Simulation summary

| compound | space group | system | method | density of states within about 0.2 eV of the Fermi level [states/eV per atom] | energy relative to the unstrained cell [meV/atom] | mean in-plane stress, positive in tension [GPa] |
|---|---|---|---|---|---|---|
| Ga2Al2N3P | R3m | +1% biaxial strain in the (0001) plane, other dimensions held | DFT (PBEsol) | 0.104 | 2.187 | 2.907 |